Calculated properties

We ran HSE06 hybrid DFT on TiAl5 (010) in C2/m (12.8 Å thick) (remark: doubtful: it includes the strain energy of another functional's geometry) and found that its E_surf is 0.84 J m⁻².

When Ga substituting for Ge in Ni2Ge in P63/mmc (1 in 12) is calculated with r2SCAN meta-GGA, the unit-cell edge length a is 3.982 Å, the lattice parameter c is 5.025 Å, the average distance from the dopant site to its 11 nearest neighbors is 2.525 Å and the change in cell volume per atom is -0.055 %.

We ran HSE06 hybrid DFT on ScRhAu2 in I4/mmm and found that its computed electronic band gap is 0.00 eV.

We ran vdW-DF-cx on the (010) surface of BaIrO5 in P-1 (11.6 Å film) and found that its average DOS within approximately ±0.2 eV of the Fermi level is 0.635 states/eV per atom.

We ran r2SCAN meta-GGA on Cd2Mg3ZnS6 in Pm (remark: doubtful: it includes the strain energy of another functional's geometry) and found that its formation energy per atom is -1.26 eV/atom.

We ran DFT (PBEsol) on GaB4P4Sb in I-4 and found that its formation energy per atom is -0.18 eV/atom.

When V2Au (001) in C2/m (11.8 Å thick) is calculated with r2SCAN meta-GGA, the WF is 4.59 eV.

We ran r2SCAN+D3(BJ)-ATM+SOC on KSrSb (10-10) in P6_3/mmc (20.0 Å thick) and found that its computed electronic band gap is 0.00 eV.